{"formula": "Si2CGe (100) surface", "sg": "Fmm2", "case": "12.2-Å-thick slab", "xc": "LDA", "ionization potential (IP) [eV]": 5.0}
{"formula": "LaLuO3", "sg": "P3m1", "case": "(11-20) surface, 3.7 Å film", "xc": "SCAN", "ionization potential (IP) [eV]": 4.7}
{"formula": "BaAl2Te4 (100) surface", "sg": "P4/nbm", "case": "16.9-Å-thick slab", "xc": "HSE06", "ionization potential (IP) [eV]": 6.0}
{"formula": "rutile MgF2 (110) surface", "sg": "P4_2/mnm", "case": "13.1-Å-thick slab", "xc": "PBEsol", "ionization potential (IP) [eV]": 8.9}
{"formula": "SiSbTe3", "sg": "R-3", "case": "2D sheet, 1-layer", "xc": "r2SCAN+D3(BJ)", "ionization potential (IP) [eV]": 5.1}
{"formula": "half-Heusler NaCdAs (110) surface", "case": "18.4-Å-thick slab", "xc": "PBEsol", "ionization potential (IP) [eV]": 3.6}
{"formula": "Fr2NaFeCl6 (110) surface", "sg": "Fm-3m", "case": "7.3-Å-thick slab", "xc": "r²SCAN", "ionization potential (IP) [eV]": 6.7}
{"formula": "Ba2MgF6", "case": "(100) film, about 8 Å thick (on the ordered crystal's own axes), with Br for the outermost F", "xc": "HISS", "ionization potential (IP) [eV]": 7.8}
{"formula": "Sn2PtSe6", "sg": "P-31m", "case": "2D sheet, 1-layer", "xc": "vdW-DF2", "ionization potential (IP) [eV]": 6.3}
{"formula": "Pb5S2SeTe2", "sg": "Imm2", "case": "(010) surface, 9.3 Å film", "xc": "mTASK", "ionization potential (IP) [eV]": 4.3}
{"formula": "Ag2SnTe3 (010) surface", "sg": "Fdd2", "case": "6.8-Å-thick slab", "xc": "HISS", "ionization potential (IP) [eV]": 5.4}
{"formula": "alpha-SnO", "sg": "P4/nmm", "case": "2D sheet, 3-layer", "xc": "r2SCAN+rVV10", "ionization potential (IP) [eV]": 4.4, "expt.": "SnO (P4/nmm): ionisation energy 4.65 eV (film, p-type, measured in air, photoelectron spectroscopy in air)"}
{"formula": "As2Se3", "case": "sheet", "xc": "HSE06", "ionization potential (IP) [eV]": 5.7}
{"formula": "Li2SrAsH (100) surface", "sg": "Cmcm", "case": "4.2-Å-thick slab", "xc": "PBEsol", "ionization potential (IP) [eV]": 3.5}
{"formula": "GeSi3", "sg": "I-42d", "case": "(110) surface, 3.9 Å film, hydrogen-capped", "xc": "TASK", "ionization potential (IP) [eV]": 5.2}
{"formula": "In4AlAs3Sb2", "sg": "R3m", "case": "(11-20) surface, 8.7 Å film", "xc": "PBEsol", "ionization potential (IP) [eV]": 4.8}
{"formula": "Cs3AuO (10-10) surface", "sg": "P6_3/mmc", "case": "13.4-Å-thick slab", "xc": "r²SCAN", "ionization potential (IP) [eV]": 2.9}
{"formula": "InGa3Se4", "case": "neutral Se vacancy (site 2 of 4) in a sheet, 32-atom simulation cell", "xc": "r2SCAN+rVV10", "remark": "doubtful", "ionization potential (IP) [eV]": 5.8}
{"formula": "AlSe", "sg": "P6_3mc", "case": "2D sheet, 4-layer", "xc": "r²SCAN", "ionization potential (IP) [eV]": 5.6}
{"formula": "MgPb4S4Se (100) surface", "sg": "Imm2", "case": "4.1-Å-thick slab", "xc": "mBEEF", "ionization potential (IP) [eV]": 5.1}
{"formula": "LaYS3 (010) surface", "sg": "P2_1/m", "case": "11.9-Å-thick slab", "xc": "HISS", "ionization potential (IP) [eV]": 6.2}
{"formula": "CdZn2O3 (010) surface", "sg": "Cc", "case": "15.1-Å-thick slab", "xc": "r2SCAN+D4", "ionization potential (IP) [eV]": 5.7}
{"formula": "Pb4SnS5", "sg": "C2/m", "case": "(110) surface, 7.8 Å film", "xc": "HSE06", "ionization potential (IP) [eV]": 5.2}
{"formula": "Ag2CdGeS4", "sg": "I-42m", "case": "(100) surface, 11.2 Å film", "xc": "HSE06", "ionization potential (IP) [eV]": 6.8}
{"formula": "PaCl4", "case": "(001)-oriented film, ca. 8 Å thick, outermost chlorine exchanged for iodine", "xc": "SCAN+rVV10", "ionization potential (IP) [eV]": 4.7}
{"formula": "CoC4N2H4Cl2", "sg": "Cmmm", "case": "2D sheet, 2-layer", "xc": "r2SCAN+rVV10", "ionization potential (IP) [eV]": 5.3}
{"formula": "In2AlP3 (110) surface", "sg": "Cmc2_1", "case": "11.9-Å-thick slab", "xc": "r²SCAN", "ionization potential (IP) [eV]": 5.6}
{"formula": "Ba2Si3O8", "sg": "P21/c", "case": "(100) surface, 12.4 Å film", "xc": "HSE06", "ionization potential (IP) [eV]": 6.4}
{"formula": "CsBiSTe (11-20) surface", "sg": "R3m", "case": "8.7-Å-thick slab", "xc": "HSE06", "ionization potential (IP) [eV]": 4.5}
{"formula": "InAlAsSb (11-20) surface", "sg": "P3m1", "case": "6.5-Å-thick slab", "xc": "PBEsol", "ionization potential (IP) [eV]": 5.1}
{"formula": "ZrSn2S6", "sg": "P-31m", "case": "2D sheet, 3-layer", "xc": "rVV10", "remark": "doubtful: the cells may differ in a second way, such as a distortion that only some of them made, so their differences needn't come from the stated change", "ionization potential (IP) [eV]": 6.6}
{"formula": "Mg3WO6 (010) surface", "sg": "P2_1/c", "case": "10.6-Å-thick slab", "xc": "LAK", "ionization potential (IP) [eV]": 6.1}